First-principles data

Ni2PtFe [P4/mmm, #123], aluminum substituting for nickel, 1 of 16 replaced | PET-OMat-S (machine-learned potential) | energy of substitution: -1.23 eV
In4BiTe3 [I4/mmm], I substituting for Te (site 1 of 2), 1 in 12 | r2SCAN | energy of substitution: 0.00 eV
InZnRhSr [R3m, #160], gold substituting for rhodium, 1 of 8 replaced | LDA (remark: doubtful: it includes the strain energy of another functional's geometry) | energy of substitution: -0.29 eV
MgNi2AsO6 [R3], Te substituting for As, 1 in 4 | PBEsol | energy of substitution: 1.27 eV
beta-silicon nitride, rhodium substituting for silicon, 1 of 18 replaced | r2SCAN | energy of substitution: 7.43 eV
MoAlB4 [Immm], F substituting for B, 1 in 16 | PBEsol | energy of substitution: 0.58 eV
W3MoGe2Si6 [C2/m], Ga substituting for Si (next to 3 Mo, 5 Si and 2 W), 1 in 18 | r2SCAN | energy of substitution: 0.43 eV
GaCoTaLi [F-43m, #216], niobium substituting for tantalum, 1 of 8 replaced | MACE-MPA-0 (machine-learned potential) | energy of substitution: -0.18 eV
TlKTe2 [I4/mcm, #140], arsenic substituting for tellurium, 1 of 16 replaced | r2SCAN | energy of substitution: 1.57 eV
TaYGe [P4/nmm, #129], gallium substituting for germanium, 1 of 8 replaced | r²SCAN+SOC | energy of substitution: 0.73 eV
Pb2SeTe [Pm, #6], bismuth substituting for tellurium (site 3 of 3), 1 of 6 replaced | r²SCAN+rVV10 | energy of substitution: 1.53 eV
Ti [C2/m], Sc substituting for Ti (site 1 of 2), 1 in 36 | PET-MAD-S 1.6 (machine-learned potential) | energy of substitution: 0.40 eV